First-principles data

Crystal & Space group & Functional & Result \\
\hline
Ca₄ZnO₅ (calcium zinc oxide) & I4/m, no. 87 & DFT-r2SCAN & magnetic moment 0.00 μB per atom \\
CsV₁₄S₄ (cesium vanadium sulfide) & P4/mmm, no. 123 & DFT-r2SCAN & mass density 5.21 g/cc; energy relative to the most stable decomposition products 55 meV per atom; cohesion energy 4.63 eV per atom; density of states at the Fermi level 0.80 per eV per atom \\